Calculations on Hf on Ge's site next to interstitial H in alpha-quartz GeO2 (space group P3121) (charge +1, atom: Hf with 4 O at 1.91 to 2.08 Å, part of the defect) with PBEsol ΔSCF on r²SCAN geometries (remark: such values missed their lab check, which had only other elements; the frozen core may make Hf's shifts 10 to 20% too large) yield a Hf 4f core-level binding energy shift relative to substitutional Hf on the Ge site in charge state 0 of 1.24 eV.
Calculations on a palladium-on-gallium substitution in β-Ga2O3 (6-fold O-coordinated Ga site, mean distance 2.00 Å, total magnetic moment 0 μB for q = +1 and 1 μB for q = 0) with HSE06 hybrid DFT (remark: such barriers missed their lab check, and real ones can be far lower) yield a Marcus electron-capture barrier, q = +1 of 0.06 eV.
With r2SCAN meta-GGA, we obtain for silver segregated at the Ru(0001)∥Ta-terminated WC-type TaN(0001) coincidence interface (energetically preferred site, 1.01 nm² of interface per solute atom, 16:13 surface cells matched at 13.9°, mismatch strain of 2.2% and 2.2% taken up by TaN) (remark: an idealized interface, with no sites tried inside the TaN) a distance between the silver solute and its closest ruthenium neighbor of 2.73 Å, a distance between the silver solute and its closest tantalum neighbor of 2.81 Å, a distance between the silver solute and its closest nitrogen neighbor of 3.71 Å, an atoms-in-molecules (AIM) charge of the Ag solute atom of -0.39 e, a Hirshfeld spin moment of the Ag solute of 0.00 μB and a site volume of the Ag solute from Voronoi tessellation of 15.1 Å³.
Calculations on an O atom (bonded to 3 In; to 3 In and 1 Ga without the defect; 2.66 Å from the defect) at an O vacancy (charge +2; the missing O was bonded to 3 In and 1 Ga; nearest metals In at 2.4 Å, Ga at 2.5 Å, In at 2.5 Å, In at 2.6 Å and Ga at 3.3 Å) in amorphous InGaO_x (In/Ga = 2/1) with r2SCAN meta-GGA (remark: such values missed their lab check; a learned potential made the glass; includes a lasting rearrangement of the glass) yield a ¹⁷O QCC (C_Q) of 4.67 MHz and an asymmetry parameter η of the electric field gradient tensor of 0.31.
Calculations on the reaction 2 NiCp2(g) + 3 Al(C2H5)3(g) → Ni2Al3(s) + 4 CpH(g) + 9 C2H4(g) + 5/2 H2(g) with rev-vdW-DF2 (remark: this method missed its lab check, putting depositions too far uphill) yield a ZPE-uncorrected reaction energy (electronic energies only) of 3.02 eV, a ΔG at 200 °C with each gas at 1 bar of -4.49 eV, a ΔG at 300 °C with each gas at 1 bar of -5.85 eV and a ΔG at 400 °C with each gas at 1 bar of -7.18 eV.
With r²SCAN on PBEsol geometries, we obtain for Ru45Si30N25 (amorphous) (quenched from the melt) (remark: its elements have begun to separate, so it may depend on the cell's size; not fully relaxed; a learned potential made the glass) an approximate ruthenium share of the summed partial densities of states at the Fermi energy of 93 %, an approximate silicon share of the summed partial densities of states at the Fermi energy of 3 % and an approximate nitrogen share of the summed partial densities of states at the Fermi energy of 5 %.
Calculations on the band of the antisymmetric C-H stretch of CH3 bonded to C (2 modes per cell) at the reacting site after the step N-H* + Ru(EtCp)(dmpd) → N-Ru(EtCp)* + Hdmpd (dmpd = 2,4-dimethylpentadienyl) on β-Si3N4(0001) with 6.0 NH2 and 6.0 NH per nm² (1.5 nm² cell) with DFT (PBEsol) (remark: not checked against measurements; the product may have lower forms) yield an IR band intensity per simulation cell (electric field along the surface normal) of 7.8 km/mol.
With r²SCAN+rVV10, we obtain for a surface Hf atom (bonded to 6 O, and to O of the adsorbate; 1.8 Å below the adsorbate-free surface's top heavy atom) beside the adsorbed product of the step O-SiH2(NEt2)* + H2O → O-SiH2(OH)* + HNEt2 (earlier: SiH2(NEt2)2 binds at O-H and loses NEt2 as HNEt2) on HfO2(-111) (monoclinic, hydroxylated, 2.3 terminal OH nm⁻² + 2.3 bridging OH nm⁻²) (surface concentration Γ = 0.76 nm⁻²) (remark: the product may have lower forms) a shortest Hf–O bond of 2.04 Å, a length of the longest hafnium–oxygen bond of 2.26 Å and a surface–adsorbate Hf–O bond length of 2.23 Å.
Calculations on the germanium-tellurium pair (Ge_{Si}–Te_{Si}) in diamond cubic Si (space group Fd-3m, no. 227) (total spin moment of 1 μB in the +1 charge state and 0 μB in the 0 charge state) with DD-r²SCAN (remark: depends on the cell's size; such values missed their lab check) yield a relaxation energy in charge state +1, from the equilibrium geometry of charge state 0 of 0.02 eV, a Huang–Rhys S of the final charge state +1 after a vertical transition at the geometry of charge state 0 of 0.56, an effective harmonic phonon energy of the q = +1 potential energy curve in the +1/0 configuration coordinate diagram of 28 meV, a relaxation energy in charge state 0, from the equilibrium geometry of charge state +1 of 0.01 eV, a Huang–Rhys S of the final charge state 0 after a vertical transition at the geometry of charge state +1 of 0.54 and an effective harmonic phonon energy of the q = 0 potential energy curve in the +1/0 configuration coordinate diagram of 27 meV.
Calculations on Mo replacing Al at the (211) twin in θ CuAl2 (solute coverage of one atom per 0.74 nm²) with DFT (PBEsol) (remark: not checked against measurements) yield a Rice-Wang strengthening energy per solute atom (positive = strengthening, negative = embrittling), solute left at its as-cleaved site of 1.64 eV.
Calculations on the bond-breaking step that turns adsorbed Hf(NH3)Cl2 into adsorbed Hf(NH3)Cl plus chlorine adatom on Hf/N-terminated HfN(100) with rev-vdW-DF2 yield a hafnium-chlorine distance in the activated complex (bond being broken) of 3.60 Å, an imaginary frequency of the transition state (magnitude, rigid slab) of 62 cm-1, a net adsorbate charge at the transition state from Bader analysis of -0.53 e and a zero-point energy correction to the forward activation energy of -0.02 eV.
With HSE06 hybrid DFT, we obtain for the aluminum-beryllium pair (Al_{Ga}–Be_{Ga}) in hexagonal GaN (charge 0, spin 1/2, about Cs symmetry, nucleus: Ga with 4 N at 1.93 to 1.95 Å, 1.94 Å from the atom with the most spin, mean of 2 alike) (remark: the isotropic part lacks core polarization) an A_iso(⁶⁹Ga) of -95.0 MHz and a Ga-69 dipolar hyperfine constant A_dip (A∥ = A_iso + 2A_dip) of -0.50 MHz.
Calculations on O-deficient site (V_O) with added S close to the a-SiO2/a-InGaZnO4 interface (0.3 Å from interface 1 on the amorphous SiO2 side) with HSE06 hybrid DFT (remark: one site in one model; a metastable level; includes a wider rearrangement of the stack; its depth differs with its charge; this method missed its lab check) yield a thermodynamic transition level ε(+3/+2) relative to the valence band maximum of amorphous InGaZnO4 of 0.03 eV and a thermodynamic transition level ε(+2/+1) relative to the valence band maximum of amorphous InGaZnO4 of 2.32 eV.
Calculations on BP (space group F-43m, no. 216) ((111)[1-10] shear loading, all other σij = 0) with r2SCAN meta-GGA yield a shear stress (true) at 21% applied shear strain of 26.4 GPa, a shear stress (true) at 24.5% applied shear strain of 28.4 GPa, a shear stress (true) at 28% applied shear strain of 29.6 GPa, a shear stress (true) at 31.5% applied shear strain of 30.5 GPa, a shear stress (true) at 35% applied shear strain of 30.3 GPa and a shear stress (true) at 38.5% applied shear strain of 26.1 GPa.
With B2GP-PLYP-D3(BJ)//ωB97X-D3(BJ), we obtain for the gas-phase dissociative electron attachment e⁻ + SbMe2(tBu) → SbMe(tBu) + CH3⁻ (remark: not checked against measurements) a thermochemical threshold at 0 K of 2.51 eV.
With r2SCAN meta-GGA, we obtain for N on O's site near the interface of amorphous Al2O3 on amorphous InGaZnO4 (6.6 Å into the amorphous InGaZnO4 from interface 2, at a site bonded to 2 Ga + 1 In + 1 Zn) (remark: one site in one model; a metastable level in HSE06; the glass itself may hold the carrier; includes a wider rearrangement of the stack; not converged with the cell's size; an unsure charge correction; the same calculation in HSE06 missed its lab check) a thermodynamic transition level ε(+5/+4) relative to the valence band maximum of amorphous InGaZnO4 of 1.14 eV.